First-principles data

Calculations on Al11 B14 Mo14 in #65 with r2SCAN yield a density of 6.70 g/cm³, an energy above competing phases of 32 meV/atom, a cohesive energy of 5.70 eV/atom and a states at Fermi level of 0.28 per eV per atom.
With r2SCAN, we obtain for Nd1 O2 Rb1 in #166 a density of 5.75 g/cm³ and an energy above competing phases of -109 meV/atom.
With r²SCAN+rVV10, we obtain for Ac1 As26 La27 in #221 (nonmagnetic calculation) a density of 6.96 g/cm³, a cohesive energy of 5.09 eV/atom and a states at Fermi level of 0.48 per eV per atom.
As measured, SnS2 (P-3m1) has a density of 4.6 g/cm³. With r²SCAN+D4, we obtain for 2H-SnS2 a density of 4.35 g/cm³ and an energy above competing phases of -83 meV/atom.
Calculations on Cu4 Mg1 O5 in #87 with r2SCAN yield a density of 5.94 g/cm³, an energy above competing phases of 128 meV/atom and a cohesive energy of 4.23 eV/atom.
With r2SCAN, we obtain for Lu8 O21 Si4 in #1 a density of 7.35 g/cm³, an energy above competing phases of 44 meV/atom and a cohesive energy of 6.89 eV/atom.
With r2SCAN, we obtain for LaAlSi2S6 in R3 a density of 2.93 g/cm³, an energy above competing phases of 154 meV/atom and a cohesive energy of 4.62 eV/atom.
Calculations on ordered Ta0.5Nb0.5B in #38 with r2SCAN yield a density of 10.84 g/cm³, an energy above competing phases of -1 meV/atom, a cohesive energy of 7.56 eV/atom and a states at Fermi level of 0.22 per eV per atom.
With r²SCAN+rVV10, we obtain for K2 Li1 Se4 V1 in #70 a density of 3.36 g/cm³, an energy above competing phases of -8 meV/atom and a cohesive energy of 3.62 eV/atom.
With r2SCAN, we obtain for O5 Re1 Tl3 in #4 a density of 7.34 g/cm³, an energy above competing phases of 58 meV/atom and a cohesive energy of 4.40 eV/atom.
With r2SCAN, we obtain for Ti2NbAl in I4/mmm a density of 5.31 g/cm³, an energy above competing phases of 71 meV/atom, a cohesive energy of 5.08 eV/atom and a states at Fermi level of 0.93 per eV per atom.
Calculations on Ca3Pt2 in R-3 with r2SCAN yield a density of 6.78 g/cm³, an energy above competing phases of -17 meV/atom, a cohesive energy of 4.43 eV/atom and a states at Fermi level of 0.38 per eV per atom.